HSE12 predicts that a neutral Mg-on-Ag antisite in MgAgF4 in P21/c (24-atom cell) has a DOS near EF (about ±0.4 eV) of 0.154 states/eV per atom.
LDA gives WTi3O8 in C2, No. 5 a DOS near EF (about ±0.4 eV) of 0.671 states/eV per atom, a spin polarisation of the electronic states near the Fermi level of 23.58 % and a maximum atom-resolved spin moment of 0.302 μB.
r2SCAN predicts that La2Zn7Ga in P-4m2 has a DOS near EF (about ±0.4 eV) of 0.533 states/eV per atom.
PBEsol gives Hf at the Cr position in A15 Cr3Si (sublattice concentration 1/24) a DOS near EF (about ±0.4 eV) of 0.666 states/eV per atom.
PBEsol gives Fe at the Co position in Hf3Co2Zn3 in P31m, No. 157 (sublattice concentration 1/6) a DOS near EF (about ±0.4 eV) of 0.688 states/eV per atom.
r²SCAN+SOC predicts that CaMgAgGa in F-43m, No. 216 has a DOS near EF (about ±0.4 eV) of 0.414 states/eV per atom.
r2SCAN predicts that Pd at the Au position (site 2 of 2) in ScRhAu2 in I-4m2, No. 119 (sublattice concentration 1/16) has a DOS near EF (about ±0.4 eV) of 0.465 states/eV per atom.
BLYP predicts that a neutral Ca vacancy in Ca2Pt4SnSi3 in P-4m2 (30-atom cell) has a DOS near EF (about ±0.4 eV) of 0.462 states/eV per atom.
SOGGA gives Hf substituting for Ti (next to 12 Nb and 2 Ti) in Ti3Nb13 in Amm2 (1 in 6) a DOS near EF (about ±0.4 eV) of 1.475 states/eV per atom.
LDA gives a neutral In-site vacancy (site 1 of 3) in Ca2CoIn8 in P4/mmm, No. 123 (33 atoms per supercell) a DOS near EF (about ±0.4 eV) of 0.546 states/eV per atom.
rVV10 gives Nb at the Mo position in TaWMo2Se8 in Imm2, No. 44 (sublattice concentration 1/4) a DOS near EF (about ±0.4 eV) of 0.482 states/eV per atom.
HSE12 gives P at the S position (site 1 of 3) in NbW3S3Se5 in P3m1, No. 156 (sublattice concentration 1/9) a DOS near EF (about ±0.4 eV) of 0.248 states/eV per atom.